Task: estimate the r2SCAN on r2SCAN+rVV10 geometries result for a surface O atom (bonded to Si, and to Al of the adsorbate; accepting 2 H bonds from N; 0.1 Å below the adsorbate-free surface's top heavy atom) beside intact adsorbed AlCl3 on (0001) surface of β-Si₃N₄ with OH and NH coverages of 6.0 and 6.0 nm⁻² (coverage 0.67 per nm²) (remark: the surface is metastable, as it has a lower form; a bond of the surface opens).
Answer: Bader charge on O in the ground state -1.63 e and Q_Bader of O (final state, incl. core-hole charge) -0.93 e

Task: estimate the r2SCAN on r2SCAN+rVV10 geometries result for an O atom (in a molecule with no bond to the surface; bonded to C and Si; accepting an H bond from O; one of 2 alike) of intact adsorbed SiHMe(OEt)2 on hydroxylated α-cristobalite SiO₂(101) (single silanols, 4.9 OH/nm²) (coverage 0.61 per nm²).
Answer: Bader charge on O in the ground state -1.39 e, Q_Bader of O (final state, incl. core-hole charge) -0.80 e and screening electrons gained by the adsorbate with the core hole (Bader count, which overstates charge transfer) 0.07

Task: estimate the DFT-r2SCAN result for Ta_Hf–Si_Hf in monoclinic hafnium dioxide (charge -1).
Answer: O Bader charge averaged over 2 atoms located 3.2 Å from the center of the defect -1.30 e, Bader charge on a single O atom at 3.4 Å from the defect centre -1.28 e, Bader charge on a single O atom at 3.5 Å from the defect centre -1.27 e, Bader charge on a single O atom at 3.7 Å from the defect centre -1.44 e, Bader charge on a single O atom at 4.0 Å from the defect centre -1.28 e and Bader charge on a single Hf atom at 4.1 Å from the defect centre 2.65 e

Task: estimate the DFT-r2SCAN result for La_Zr–Ga_Zr in monoclinic zirconium oxide (charge -2, atom: O with 3 Zr at 2.03 to 2.13 Å, 2.9 Å from the defect).
Answer: ground-state Bader charge of O -1.30 e and O Bader charge variation ΔQ with respect to the perfect lattice 0.06 e

Q: What does DFT-r2SCAN give for Va_O–Si_Hf in hafnium orthosilicate (I4₁/amd, no. 141) (charge 0, atom: O with 2 Si at 1.67 to 1.71 Å and 1 Hf at 2.19 Å, 1.7 Å from the defect)?
A: The ground-state Bader charge of O is -1.59 e and the O Bader charge variation ΔQ with respect to the perfect lattice is -0.11 e.

Q: What does DFT-r2SCAN give for Va_O–Y_Hf in ordered Hf₀.₅Zr₀.₅O₂ (Pc, no. 7) (polar orthorhombic phase, Hf and Zr in alternate (001) planes, charge -1, on the O site with 2 Hf at 2.12 to 2.24 Å and 2 Zr at 2.15 to 2.26 Å) (remark: the vacancy's electrons may be shared out unevenly)?
A: The Bader charge on a single O atom at 2.2 Å from the defect centre is -1.37 e, the Bader charge on a single O atom at 2.3 Å from the defect centre is -1.35 e, the Bader charge on a single O atom at 2.4 Å from the defect centre is -1.33 e, the Bader charge on a single Zr atom at 2.7 Å from the defect centre is 1.99 e, the O Bader charge averaged over 2 atoms located 2.7 Å from the center of the defect is -1.34 e and the Bader charge on a single Hf atom at 2.8 Å from the defect centre is 2.42 e.

Q: What does DFT-r2SCAN give for Y_Ge–Si_Ge in alpha-quartz germanium oxide (charge -1, atom: O with 1 Si at 1.58 Å and 1 Y at 2.10 Å, 1.6 Å from the defect)?
A: The ground-state Bader charge of O is -1.54 e and the O Bader charge variation ΔQ with respect to the perfect lattice is -0.28 e.

Q: What does r2SCAN on r2SCAN+rVV10 geometries give for a surface O atom (bonded to Ti, and to Mo of the adsorbate; 0.7 Å above the adsorbate-free surface's top heavy atom) beside reacted MoF6 (split into F4MoO (with O from the slab, on O and Ti) and 2 × F (on Ti)) on clean rutile TiO₂(110) surface (coverage 0.87 per nm²) (remark: other products may be lower)?
A: The Bader charge on O in the ground state is -1.00 e and the Q_Bader of O (final state, incl. core-hole charge) is -0.67 e.

Q: What does r2SCAN on r2SCAN+rVV10 geometries give for a surface O atom (bonded to 2 H and Al; donating an H bond to Br, donating an H bond to O; level with the adsorbate-free surface's top heavy atom) beside reacted HBr (split into Br (with no bond to the surface) and H (on O)) on AlN(0001), with OH on three in four of the top Al atoms and H2O on the rest (coverage 1.00 per nm²) (remark: the slab has an unscreened polarization field; the surface is metastable, as it has a lower form; other products may be lower)?
A: The Bader charge on O in the ground state is -1.48 e and the Q_Bader of O (final state, incl. core-hole charge) is -0.89 e.

Q: What does DFT-r2SCAN give for Sr_La in rhombohedral perovskite lanthanum aluminum oxide (charge -1, atom: O with 2 Al at 1.89 Å, 1 Sr at 2.58 Å and 3 La at 2.66 to 2.78 Å, 2.6 Å from the defect)?
A: The ground-state Bader charge of O is -1.58 e and the O Bader charge variation ΔQ with respect to the perfect lattice is -0.03 e.

Task: estimate the r2SCAN on r2SCAN+rVV10 geometries result for an O atom (bonded to C and Ru; O-C 1.25 Å, O-Ru 2.11 Å) of intact adsorbed Ru(acac)3 on clean Ru(0001) (coverage 0.63 per nm²) (remark: partly dissociated, with a bond stretched by over 18%).
Answer: Bader charge on O in the ground state -1.19 e, Q_Bader of O (final state, incl. core-hole charge) -0.74 e and screening electrons gained by the adsorbate with the core hole (Bader count, which overstates charge transfer) 0.82

Task: estimate the r2SCAN on r2SCAN+rVV10 geometries result for a surface O atom (bonded to H and Al, and to Ta of the adsorbate; donating 2 H bonds to O; 0.3 Å above the adsorbate-free surface's top heavy atom) beside intact adsorbed Ta(OEt)5 on hydroxylated (0001) surface of α-Al₂O₃ with a bridging OH density of 15.3 nm⁻² (coverage 0.73 per nm²).
Answer: Bader charge on O in the ground state -1.46 e and Q_Bader of O (final state, incl. core-hole charge) -0.91 e

Task: estimate the r2SCAN on r2SCAN+rVV10 geometries result for an O atom (in C4H13N2OSn; bonded to H and Sn, and to Zn of the surface; donating an H bond to O) of the adsorbed product of the step O-Sn(NMe2)3* + H2O → O-Sn(NMe2)2(OH)* + HNMe2 (earlier: Sn(NMe2)4 binds at O-H and loses NMe2 as HNMe2) on hydroxylated (0001) slab of wurtzite ZnO (bridging OH: 5.6 nm⁻²) (coverage 0.92 per nm²) (remark: the slab has an unscreened polarization field; the product may have lower forms).
Answer: Bader charge on O in the ground state -1.29 e, Q_Bader of O (final state, incl. core-hole charge) -0.86 e and screening electrons gained by the adsorbate with the core hole (Bader count, which overstates charge transfer) 0.27

Q: What does r2SCAN on r2SCAN+rVV10 geometries give for an O atom (bonded to C and P; one of 3 alike) of intact adsorbed PO(OMe)3 on clean Cu(111) (coverage 1.14 per nm²)?
A: The Bader charge on O in the ground state is -1.35 e and the initial-state O 1s CLS range over like atoms (max − min) is 0.13 eV.

Task: estimate the DFT-r2SCAN result for one oxygen atom introduced into the amorphous Ti₄₇N₃₃O₂₀ structure (in one cell, at the highest saddle of the easiest endless path, with nearby atoms Ti 1.93, Ti 2.00, Ti 2.08, Ti 2.15 Å away) (remark: a learned potential made the glass).
Answer: partial charge on oxygen from Bader analysis -1.32 e, approximate V̄_O per atom 4.4 Å3, ΔM_cell on adding O 0.72 μB and maximum host-atom displacement d_max (found for oxygen) 1.36 Å

Q: What does DFT-r2SCAN give for Va_O–Al_Sc in bixbyite scandium(III) oxide (charge +2, on the Sc site with 6 O at 2.08 to 2.16 Å)?
A: The Bader charge on a single O atom at 4.7 Å from the defect centre is -1.35 e and the Bader charge on a single O atom at 5.1 Å from the defect centre is -1.35 e.